DFT results

r²SCAN+rVV10 run on CdPSe2S (C2/m) finished: occupied S 3p band center relative to the valence band maximum = -2.93 eV
r²SCAN run on RbIn5S8 (C2/m) finished: occupied S 3p band center relative to the valence band maximum = -1.86 eV
r²SCAN+rVV10 run on Rb2NaInSb2 (Ibam) finished: occupied Sb 5s band center relative to the valence band maximum = -8.27 eV, 5p orbital population per Sb atom (occupied states) = 4.2, occupied Sb 5p band center relative to the valence band maximum = -1.27 eV
r²SCAN+U run on Rb2HgNpCl6 (R3) finished: occupied Np 5f band center relative to the valence band maximum = -1.34 eV, 3p orbital population per Cl atom (occupied states) = 5.5, occupied Cl 3p band center relative to the valence band maximum = -2.09 eV